IrGaAl4 [I41/amd], (010) surface, 10.5 Å film by vdW-DF-cx => near-Fermi-level density of states (DOS, window half-width ≈ 0.2 eV) 0.383 states/eV per atom
Ga2SSeTe [Cm], Cl_{S}, 1/6 substitution by HSE06 => calculated width of the largest electronic gap close to EF 1.309 eV, calculated gap between the highest occupied and lowest unoccupied levels 0.000 eV
Hf3Ta2NbC6 [P-1] by PBEsol => near-Fermi-level density of states (DOS, window half-width ≈ 0.4 eV) 0.274 states/eV per atom
Hf2Pt2InSb [I-42d] by PBEsol => E_form -0.91 eV per atom
HfGaS [P4/nmm], neutral V_{Hf}, 24-site supercell by HSE06 => near-Fermi-level density of states (DOS, window half-width ≈ 0.4 eV) 0.341 states/eV per atom
V6RhNi [Pm-3] by PBEsol => volume 12.7 A^3/atom
Rb2Co2NiS4 [Fmmm], (110) surface, 4.9 Å film by HSE12s (remark: doubtful: it includes the strain energy of another functional's geometry) => surface energy γ 0.48 J m-2
pyrophyllite dehydroxylate (Al2Si4O11), 2D slab, 2L by HSE06+D3 => energy of cleavage 0.18 J m-2
LaBi2Sc3O9 [Cm] by PBEsol => E_form -2.71 eV per atom
La3Ag2Zn [P4/mmm], (110) surface, 7.9 Å film by vdW-DF2 (remark: doubtful: it includes the strain energy of another functional's geometry) => surface energy γ 0.70 J m-2
magnesium selenate (MgSeO4) [Pnma], H_{O} (site 3 of 3), 1/32 substitution by r2SCAN => substitution energy E_sub 3.57 eV
SrCuTaS4 [P21/m], neutral S vacancy (site 2 of 3), 28-atom cell by HSE06 => calculated width of the largest electronic gap close to EF 2.441 eV, calculated gap between the highest occupied and lowest unoccupied levels 2.441 eV
La2YSb2 [P4/mbm], Ga_{Sb}, 1/16 substitution by SG4 (remark: doubtful: it includes the strain energy of another functional's geometry) => substitution energy E_sub 1.27 eV
Hf4AuS8 [F-43m], (001) surface, 15.6-Å-thick slab by WC (remark: doubtful: it includes the strain energy of another functional's geometry) => surface energy γ 0.48 J m-2
YMnPdSi2, (100) film, about 8 Å thick, with Fe for the outermost Mn by PBEsol+DMFT => calculated electronic band gap 0.00 eV
magnesium carbodiimide (MgCN2) [R-3m] by PBEsol => calculated width of the largest electronic gap close to EF 3.643 eV, calculated gap between the highest occupied and lowest unoccupied levels 3.643 eV
Zr2PdGa [P4/mmm], (110) surface, 10.7-Å-thick slab by r2SCAN => surface energy γ 1.58 J m-2
TiSnTaS6 [Cm] by r2SCAN+rVV10+SOC => near-Fermi-level density of states (DOS, window half-width ≈ 0.2 eV) 0.290 states/eV per atom
Mn3Fe3Ni4 [P4/mmm], (110) surface, 6.9-Å-thick slab by HISS (remark: doubtful) => workfunction 4.08 eV
Si3Ge2Sn [I-4m2] by GFN1-xTB (tight binding) => bulk elastic modulus 78 GPa
PtSiS [Pca2_1], (100) surface, 11.5-Å-thick slab by PBEsol => surface energy γ 1.44 J m-2
Mg2MnCl6, S_{Cl} (next to 1 Mg and 2 Mn) in a sheet, 1/18 substitution by LDA => total magnetization of the cell 14 μ_B, maximum local spin moment 4.372 μ_B
Ti2GeN [R-3m], (11-20) surface, 9.0-Å-thick slab by PET-OMat-S (machine-learned potential) => surface energy γ 1.75 J m-2
La12Y3Sc [P4/mmm], neutral La interstitial, 32-atom cell by PBEsol => near-Fermi-level density of states (DOS, window half-width ≈ 0.4 eV) 1.410 states/eV per atom
beta-distrontium silicate by B3LYP => calculated width of the largest electronic gap close to EF 6.514 eV, calculated gap between the highest occupied and lowest unoccupied levels 6.514 eV
Sn2Ge8S2Te7Se [Pm] by r2SCAN (remark: doubtful: it includes the strain energy of another functional's geometry) => ΔH_mix relative to SnGe4SSe4 (R3m) and SnGe4STe4 (R3m) 3.802 meV per atom
HfS2Cl2 [C2/m], 2D slab, 1 ML by vdW-DF3-opt2 => EA 4.47 eV
zirconium(IV) selenide (ZrSe2) [P-6m2], 2D slab, 1 ML by HSE06+BSE => Eb (lowest direct exciton) 0.901 eV, E_opt (first bright exciton) 1.360 eV
Sn3AsTe2 [C2/m], (001) surface, 6.6-Å-thick slab by LDA (remark: doubtful) => workfunction 4.75 eV
Pd2Cu [I4/mmm], (110) surface, 9.6-Å-thick slab by HSE06 => calculated electronic band gap 0.00 eV
In2Ga2PAs3 [Fmm2], neutral As-on-P antisite, 32-atom cell, from the pure elements by PBEsol => formation energy 0.10 eV
Nb2WSe2Te4 [P3m1], neutral V_{Se} (site 2 of 2), 36-site supercell by TASK => near-Fermi-level density of states (DOS, window half-width ≈ 0.4 eV) 0.597 states/eV per atom